We ran r2SCAN meta-GGA on RbBa2Os3O12 in R-3m and found that its Drude plasma frequency is 0.89 eV, its rms Fermi velocity ⟨v_F²⟩^(1/2) is 2.18 ×10⁵ m/s, its electrical resistivity times electron MFP is 143 ×10⁻¹⁶ Ω m², its ωp,min is 0.16 eV, its maximum plasma frequency is 1.08 eV and its ρλ product along the best axis is 96.9 ×10⁻¹⁶ Ω m².
We ran r2SCAN meta-GGA on YAu in #62 and found that its Y 4d PDOS per atom integrated over occupied states is 2.1, its centroid of the occupied Y 4d PDOS (EF = 0) is -2.41 eV, its Au 5d PDOS per atom integrated over occupied states is 9.6 and its centroid of the occupied Au 5d PDOS (EF = 0) is -5.21 eV.
When V3W6Cr2 in #12 is calculated with r2SCAN meta-GGA, the volume is 15 Å3/atom.
We ran r2SCAN+rVV10 on BaSb2 in #11 and found that its Bader partial charge averaged over Ba sites is 1.26 e and its Bader partial charge averaged over Sb sites is -0.63 e.